DFT results

| Formula | Symmetry | Case | Theory | Ionisation energy [eV] |
|---|---|---|---|---|
| (7 1 0)-oriented Sc3Cu2CsTe6 surface | No. 12 | outermost layer CuTe, subsurface CsSc3Te4, from the bulk band edges | r2SCAN+rVV10 | 4.42 |